Compound & Symmetry & Theory & Formation energy [eV per atom] \\
\hline
MgGaN & P4/nmm & SevenNet-l3i5 (machine-learned potential) & -0.43 \\